When Y₈Ge₃PTe₄ (R3̄m) is calculated with r²SCAN+rVV10, the electronic density of states at the Fermi level N(E_F) is 0.17 per eV per atom.
When the potassium palladium neptunium sulfide K₂Pd₂NpS₄ (C2/m) is calculated with r2SCAN, the electronic density of states at the Fermi level N(E_F) is 0.34 per eV per atom.
We ran r²SCAN+U on the nickel scandium tin oxide Ni₂ScSnO₆ (R3) and found that its electronic density of states at the Fermi level N(E_F) is 0.19 per eV per atom.
We ran r2SCAN on Ti₄Pd₅Ag intermetallic (P4/mmm) and found that its electronic density of states at the Fermi level N(E_F) is 0.83 per eV per atom.
When Pt₃Cu intermetallic (R3̄m) is calculated with r2SCAN, the electronic density of states at the Fermi level N(E_F) is 1.09 per eV per atom.
When HfPt₂Al₃ intermetallic (Pmc2₁) is calculated with r2SCAN, the electronic density of states at the Fermi level N(E_F) is 0.39 per eV per atom.
When Nb2Ni3Ru3 (Pmmm) is calculated with r2SCAN, the electronic density of states at the Fermi level N(E_F) is 0.69 per eV per atom.
We ran r2SCAN on the iron cobalt germanide Fe₂Co₃Ge (P3̄m1) and found that its electronic density of states at the Fermi level N(E_F) is 0.21 per eV per atom.
We ran r2SCAN on MnNi₄Al intermetallic (C2/m) and found that its electronic density of states at the Fermi level N(E_F) is 0.58 per eV per atom.
When YPtGa₅ intermetallic (P4/mmm) is calculated with r2SCAN, the electronic density of states at the Fermi level N(E_F) is 0.34 per eV per atom.
We ran r2SCAN on YPd₂Ga₃ intermetallic (Cmcm) and found that its electronic density of states at the Fermi level N(E_F) is 0.51 per eV per atom.
We ran r2SCAN on Sc₄VRu₅ intermetallic (P4/mmm) and found that its electronic density of states at the Fermi level N(E_F) is 0.51 per eV per atom.